1. tetragonal P42/nmc ZrO2, film constrained in plane to the (011) net of the polar phase, biaxially strained by -1%, in its own energetically favored orientation: PBEsol (remark: not checked against measurements) shortest edge length of the pseudo-cubic unit cell 5.055 Å, b_pc (a_pc ≤ b_pc ≤ c_pc) 5.055 Å, longest pseudocubic lattice parameter 5.204 Å
2. TiAl3 (space group I4/mmm), Mg migration by the vacancy mechanism, on Al's site, paired with a vacancy of Al: r²SCAN Bader charge on Mg at the saddle point 1.51 e, m_Mg at the TS 0.0 Bohr magnetons, transition-state relaxation volume 4.3 Å^3, nearest magnesium-aluminum distance at the transition state 2.72 Å, nearest magnesium-titanium distance at the transition state 2.88 Å
3. ligand substitution reaction [In(H2O)6]³⁺ + N2H4 → [In(N2H5)(OH)(H2O)4]³⁺ + H2O in water, ligand, in any protonation state: hydrazine: ωB97M-V/SMD//B3LYP-D4 with no outer waters (remark: this method missed its lab check; the method's mean absolute error on like measurements is 8.1 log units) log K for binding at 25 °C 5.0, standard free energy of reaction (ΔG°_r, 25 °C) -28.4 kJ mol⁻¹
4. amorphous phase of In-Ga-Zn-O with 1:1:2 cation stoichiometry, O atom (bonded to 1 Ga and 2 Zn; 3.81 Å from the defect) at interstitial H (charge +1; as a hydroxyl; nearest metals Ga at 2.4 Å, Zn at 2.6 Å, Zn at 2.8 Å, Ga at 2.8 Å and In at 3.0 Å): LAK on r2SCAN geometries (remark: such values missed their lab check; a learned potential made the glass) ¹⁷O quadrupole coupling C_Q (eQV_zz/h) 5.83 MHz
5. amorphous In2O3, In atom (neighbours O at 2.02, 2.11, 2.16, 2.20 and 2.47 Å; nearest metal In at 3.12 Å; 2.2 Å from the defect) at an O vacancy (charge +2; the missing O was bonded to 4 In; nearest metals In at 2.2 Å, In at 2.5 Å, In at 2.9 Å, In at 3.0 Å and In at 3.6 Å): HSE06 ΔSCF on r2SCAN geometries (remark: not checked against measurements; a learned potential made the glass; without the cell's charged background, about 0.2 eV higher per unit of positive charge) E_B(In 3d) − ⟨E_B(In 3d, defect-free film)⟩ 0.90 eV
6. β-Ga2O3 (space group C2/m), Li on Ga's site next to N on O's site, in its lowest form at each charge: DD-r2SCAN (remark: not checked against measurements) algebraically smallest eigenvalue of P_ij, the elastic dipole tensor, in the +3 charge state with E_F at the valence-band edge (positive if the crystal expands) 7.2 eV, second-largest principal value of the elastic dipole tensor P_ij at q = +3 with the Fermi level at the valence band edge (positive sign for expansion) 8.4 eV, largest principal value of the elastic dipole tensor in charge state +3 with the Fermi level at the VBM (positive for lattice expansion) 12.6 eV
7. a shorted capacitor of tetragonal (P4mm) PbTiO3 (001) between RuO2-ended SrRuO3(001) electrodes, 17 cation planes thick, ending in PbO, cubic perovskite SrRuO3 strained to fit the film, abrupt single-domain model, with Ba in place of all the outermost cations at its top interface, at the bottom electrode: spin-polarized r2SCAN+rVV10 on geometries relaxed without spin (remark: the same calculation in r2SCAN+rVV10 missed its lab check; carriers spilled into the film in r2SCAN+rVV10, so barriers and fields reflect a pinned band edge, not the interface; sensitive to spin; a band edge is near the Fermi level in r2SCAN+rVV10, so carriers may spill into the film; includes any change in the interface's bonding) change in electron barrier height on polarisation reversal (pointing away from the electrode minus towards it) 0.96 eV
8. gas-phase reaction HfCl4 + C6H5OH → Hf(OC6H5)Cl3 + HCl, second reactant: a molecular model of a phenolic hydroxyl; surface modeled: an oxidised carbon mask, or a resist: transition-state theory with Eckart tunneling on ωB97M-V//ωB97X-D3(BJ) (remark: not checked against measurements) log10 k at 100 °C (high-pressure limit, k in cm³ molecule⁻¹ s⁻¹) -15.5, log10 k at 200 °C (high-pressure limit, k in cm³ molecule⁻¹ s⁻¹) -15.3, log10 k at 300 °C (high-pressure limit, k in cm³ molecule⁻¹ s⁻¹) -15.1, log10 k at 400 °C (high-pressure limit, k in cm³ molecule⁻¹ s⁻¹) -15.0